First-principles data

Within DFT (PBEsol), TiSiCSn (space group Pmm2) is found to have a mean atomic volume of 17.0 Å³/atom.
Ge2Si (space group Imma) (+0.75% shear deformation between [001] and [100]) was studied in DFT (r2SCAN), where its average distance from each atom to its closest neighbor equals 2.407 Å, its shortest bond length from Ge to its first coordination sphere equals 2.410 Å and its longest Ge–neighbour distance in the first coordination sphere equals 2.448 Å.
Within rev-vdW-DF2, HgAsNI2 (space group Amm2) is found to have a mean atomic volume of 32.0 Å³/atom.
Within CHGNet 0.3.0 (machine-learned potential), orthorhombic SrNbO3 (+1.2% shear deformation between [010] and [100]) is found to have an E_strained − E_unstrained of 0.263 meV per atom and a stress in shear of 0.505 GPa.
Within PET-OMAD-S (machine-learned potential), Ru5Pt3 (space group Pmm2) (-1% strain applied along the [100] axis) is found to have an E_strained − E_unstrained of 1.765 meV per atom and an axial stress under uniaxial loading (tensile positive) of -4.125 GPa.
Within MACE-MPA-0 (machine-learned potential), rhombohedral LaAlO3 (space group R-3c) is found to have a relative total energy (I4/mcm phase taken as zero) of -1.00 meV per atom.
TiO2 (space group Pnma) was studied in DFT (PBE), where its calculated direct band gap equals 3.379 eV. Experimentally, TiO2 (anatase, I41/amd) has a smallest direct gap of 3.5 eV.
InAlO3 (space group R3m) was studied in SevenNet-0+D3(BJ) (machine-learned potential), where its stiffness matrix element C11 equals 115.4 GPa, its stiffness matrix element C12 equals 185.6 GPa, its stiffness matrix element C13 equals 55.91 GPa, its stiffness matrix element C33 equals 60.49 GPa and its stiffness matrix element C44 equals -17.77 GPa.
Within DFT (PBE), MgCdZnO3 (space group Imm2) (+3% strain applied along the [100] axis) is found to have an E_strained − E_unstrained of 3.353 meV per atom and an axial stress under uniaxial loading (tensile positive) of 2.620 GPa.
Within DFT (PBEsol), SiC3 (space group R3m) (under biaxial strain of +1.5% in the (0001) plane) is found to have an out-of-plane strain normal to (0001) of -0.307 %.
PbSiGe2 (space group Pmm2) was studied in DFT-LDA, where its compression modulus equals 62 GPa.
wurtzite CdSe (space group P63mc) (uniaxially strained by +3% along [0001], zero transverse strain) was studied in DFT (PBE), where its E_strained − E_unstrained equals 6.244 meV per atom and its axial stress under uniaxial loading (tensile positive) equals 2.165 GPa.
Ge4SSe3 (space group P4/mmm) was studied in PET-OMat-S (machine-learned potential), where its mean atomic volume equals 22.1 Å³/atom.
Within DFT (PBE), PbSn4Te5 (space group I4/mmm) is found to have a mean atomic volume of 34.0 Å³/atom.
Within DFT (r2SCAN), ZrGeSiO6 (space group P2) (at 5 GPa) is found to have a length of lattice vector a of 5.207 Å, a b lattice parameter of 6.083 Å, a c-axis length of 5.540 Å, a calculated density of 3.070 g/cm3, an average distance from each atom to its closest neighbor of 1.676 Å and a shortest bond length from O to its first coordination sphere of 1.599 Å.
Nb3W3PtAl (space group R3) was studied in SevenNet-l3i5 (machine-learned potential), where its lowest zone-center optical phonon frequency (negative if imaginary) equals 70.95 cm-1.
Within DFT (PBEsol), HfTiTe4 (space group Cmmm) is found to have an E_form of -0.61 eV atom⁻¹.
In3NAs2 (space group P3m1) was studied in DFT (PBEsol), where its calculated density equals 5.981 g/cm3, its average distance from each atom to its closest neighbor equals 2.395 Å, its length of lattice vector a equals 4.023 Å, its c-axis length equals 10.07 Å and its avg. NN distance at the N site (4 neighbors) equals 2.322 Å.
Within rigid-ion Morse (force field), SnSi3O8 (space group C2) is found to have a lowest zone-center optical phonon frequency (negative if imaginary) of 87.47 cm-1.
Within AM05, KLaTi2O6 (space group P4/mmm) is found to have a calculated direct band gap of 2.056 eV.
ZrHfCN (space group Cm) (under biaxial strain of +3% in the (010) plane) was studied in DFT (r2SCAN), where its calculated bandgap energy equals 0.00 eV.
Within DFT (PBEsol), Au (space group Im-3m) is found to have a calculated density of 19.17 g/cm3 and a length of lattice vector a of 3.243 Å. Experimentally, Au (Fm-3m) has a density of 19.283 g/cm³ (single crystal, 296.5 K).
Within rev-vdW-DF2, Zn4SSe3 (space group Pmm2) (at 2 GPa) is found to have a length of lattice vector a of 3.574 Å, a b lattice parameter of 3.604 Å, a c-axis length of 12.17 Å, a calculated density of 5.617 g/cm3, an average distance from each atom to its closest neighbor of 2.506 Å and a shortest bond length from Se to its first coordination sphere of 2.544 Å.
Within DFT (PBE), TaNb4C5 (space group R-3m) is found to have an average DOS within approximately ±0.2 eV of the Fermi level of 0.386 states/eV per atom.